- pristine W(110), MoF6 adsorbed on a full inhibitor layer of butanethiol (bound by BuSH → C4H9S* + ½ H2; 6.1 per nm²), less one molecule per cell,, 1.48 nm² supercell, gas pressure 10 Pa: transition-state theory on rev-vdW-DF2//r²SCAN+rVV10 (remark: not checked against measurements; the inhibitors move aside, over an unknown barrier; the reference layer relaxed to a lower form; with estimated vibrations) log10 θeq of the intact molecule at 400 °C, neglecting reactions 0.0